Simulation summary

[r²SCAN] Cu2InF6 in C2/m: local magnetic moment on Cu = 0.43 μ_B
[r²SCAN] MnIr8 in I4/mmm, tetragonal: local magnetic moment on Mn = 3.32 μ_B